According to r2SCAN+rVV10, Sr2LaIn2Sb4 (#12) has a magnitude of CQ(La) of 33.3 MHz, a highest NQR transition frequency for La of 7.10 MHz, a Vzz(In) of 5.71 ×10²¹ V/m², a ηQ(In) of 0.92, a magnitude of CQ(In) of 107 MHz and a highest NQR transition frequency for In of 16.5 MHz.
According to r²SCAN, SrHfCu4Al2 (#187) has a magnitude of CQ(Hf) of 820 MHz, a highest NQR transition frequency for Hf of 176 MHz, a Vzz(Al) of 3.77 ×10²¹ V/m², a ηQ(Al) of 0.00, a magnitude of CQ(Al) of 13.4 MHz and a highest NQR transition frequency for Al of 4.01 MHz.
At the r2SCAN+rVV10 level, SrAl2Te4 (I4/m) shows a magnitude of CQ(Al) of 0.650 MHz, a highest NQR transition frequency for Al of 0.195 MHz, a Vzz(Te) of -22.8 ×10²¹ V/m² and a ηQ(Te) of 0.29.
At the r²SCAN level, LaGdZn2As2O2 (#99) shows a magnitude of CQ(Gd) of 572 MHz, a highest NQR transition frequency for Gd of 286 MHz, a Vzz(Zn) of -0.82 ×10²¹ V/m², a ηQ(Zn) of 0.84, a magnitude of CQ(Zn) of 2.42 MHz and a highest NQR transition frequency for Zn of 0.657 MHz.
According to r²SCAN, CaMg2Cu2Ge2 (#166) has a magnitude of CQ(Mg) of 2.40 MHz, a highest NQR transition frequency for Mg of 0.721 MHz, a Vzz(Cu) of 5.50 ×10²¹ V/m², a ηQ(Cu) of 0.00, a magnitude of CQ(Cu) of 29.3 MHz and a highest NQR transition frequency for Cu of 14.6 MHz.
According to r²SCAN, Sr2CoPtN (#123) has a magnitude of CQ(Co) of 1.15 MHz, a highest NQR transition frequency for Co of 0.246 MHz, a Vzz(N) of -2.28 ×10²¹ V/m², a ηQ(N) of 0.01, a magnitude of CQ(N) of 1.13 MHz and a highest NQR transition frequency for N of 0.846 MHz.
At the r²SCAN level, Pd2MnAl (#123) shows a magnitude of CQ(Mn) of 16.4 MHz, a highest NQR transition frequency for Mn of 4.92 MHz, a Vzz(Al) of 0.74 ×10²¹ V/m², a ηQ(Al) of 0.00, a magnitude of CQ(Al) of 2.62 MHz and a highest NQR transition frequency for Al of 0.786 MHz.
At the r2SCAN+U level, Na2UO2(BO3) (#63) shows a magnitude of CQ(B) of 2.47 MHz and a highest NQR transition frequency for B of 1.23 MHz.
According to r2SCAN+rVV10, CsK3Cu2As2 (Pm) has a magnitude of CQ(Cu) of 48.9 MHz and a highest NQR transition frequency for Cu of 24.5 MHz.
At the r²SCAN level, Sc2HfB6 (#191) shows a magnitude of CQ(Hf) of 730 MHz, a highest NQR transition frequency for Hf of 157 MHz, a Vzz(B) of 0.38 ×10²¹ V/m², a ηQ(B) of 0.01, a magnitude of CQ(B) of 0.373 MHz and a highest NQR transition frequency for B of 0.187 MHz.
At the r²SCAN level, La2RuIr3Ga4 (P-4m2) shows a magnitude of CQ(Ru) of 155 MHz and a highest NQR transition frequency for Ru of 46.4 MHz.
At the r2SCAN+rVV10 level, C7H7ClCoN2O4 (C2/c) shows a magnitude of CQ(N) of 2.27 MHz, a highest NQR transition frequency for N of 1.72 MHz, a Vzz(Cl) of -5.57 ×10²¹ V/m², a ηQ(Cl) of 0.66, a magnitude of CQ(Cl) of 11.0 MHz and a highest NQR transition frequency for Cl of 5.89 MHz.